Computed values

gamma-titanium monoaluminide (space group P4/mmm), +2.25% uniaxial strain along [110], other dimensions held by DFT-r2SCAN → density of states within about 0.2 eV of the Fermi energy 0.825 states/eV per atom, Fermi-surface average of v<sub>F</sub> 3.977 10⁵ m/s, energy relative to the unstrained structure 4.437 meV atom⁻¹, longitudinal stress in uniaxial tension (+) or compression (−) 4.276 GPa
infinite-layer SrCuO2 (space group P4/mmm) by DFT-r2SCAN → bulk modulus K 124 GPa